[r²SCAN+U] orthorhombic CoEuO3: atomic volume = 11 Å³ per atom
[r2SCAN meta-GGA] Sn3Nb2Sc4N3 in C2/c: number of electrons in occupied 3d states per Sc atom = 1.8, occupied Sc 3d band center relative to the Fermi level = -3.06 eV, number of electrons in occupied 4d states per Nb atom = 4.0, occupied Nb 4d band center relative to the Fermi level = -2.92 eV, number of electrons in occupied 5s states per Sn atom = 1.4, occupied Sn 5s band center relative to the Fermi level = -7.83 eV
[r²SCAN+U] UPbTlBr6 in P-31c: absolute value of the spin moment μ_S at the U site (SOC included) = 2.68 μB, net spin magnetisation including spin-orbit coupling = 2.90 μB per formula unit
[r2SCAN meta-GGA] U2ErO2S3 in I4/mmm: U spin moment magnitude (with SOC, without 4f moments) = 1.92 μB, total spin magnetization (SOC included, 4f moments excluded) = 4.58 μB per formula unit
[r2SCAN meta-GGA] TiNp3Li4S8 in R-3m: calculated band gap in the semiconducting spin channel = 2.70 eV
[r2SCAN meta-GGA] Au4MgSc3 in R-3m: Sc 3d projected DOS at the Fermi level (states/eV per Sc atom) = 0.75, Au 5d projected DOS at the Fermi level (states/eV per Au atom) = 0.075
[r2SCAN meta-GGA] Ca3Mg2Rh in C2/c: calculated band gap E_g = 0.0 eV
[r²SCAN+rVV10 shifted to the HSE06 gap] Mo2WTe4Se2 in P3m1: calculated blueshift of the absorption onset from the bandgap = 0.90 eV, photon energy at which the direct absorption coefficient reaches 10 μm⁻¹ = 1.67 eV, direct-transition absorption coefficient α(589 nm) = 32 per μm, ideal solar cell efficiency for a 0.5 μm thick absorber with direct absorption only = 6.3 %
[r2SCAN meta-GGA] PaK4O5 in P-1: atomic volume = 18 Å³ per atom
[r2SCAN meta-GGA] Cr4AsP3 in Pmm2: mean Bader basin volume V_Bader of Cr = 10.2 Å³, mean Bader basin volume V_Bader of As = 21.0 Å³, mean Bader basin volume V_Bader of P = 19.5 Å³
[r²SCAN+U] Bi2NiTiO6 in P21/c: K/G = 2.42, longitudinal acoustic velocity = 5.59 km s⁻¹, v_t = 2.88 km s⁻¹, average sound velocity = 3.23 km s⁻¹, Debye temp. = 420 K, minimum lattice thermal conductivity κ_min = 1.2 W/m·K
[r2SCAN meta-GGA] Al11Zr4Si in Pmmm: interband imaginary permittivity ε″ at 0.5 eV = 36, interband imaginary permittivity ε″ at 0.75 eV = 24, interband imaginary permittivity ε″ at 1 eV = 28, interband imaginary permittivity ε″ at 1.25 eV = 26, interband imaginary permittivity ε″ at 1.5 eV = 27, interband imaginary permittivity ε″ at 2 eV = 32